Simulation summary

Compound  System  Functional  Remark  E$_{def}$(surface) [eV]  Adsorbate deformation energy [eV]  Interaction term of the adsorption energy, with adsorbate and surface in their deformed geometries [eV]  Adsorption energy contribution from nonlocal vdW correlation [eV]  Change in zero-point energy upon adsorption [eV]  Maximum adsorbate vibrational wavenumber (harmonic approximation) [cm^-1]
HBr adsorbed on bare anatase TiO2(001)  coverage 0.78 per nm², intact  r²SCAN+rVV10  the real surface's reconstruction is left out; the surface is metastable, as it has a lower form; at best metastable, as a reacted form is lower in r2SCAN+rVV10; a bond of the surface opens  0.34  0.00  -0.86  -0.11  0.06  2505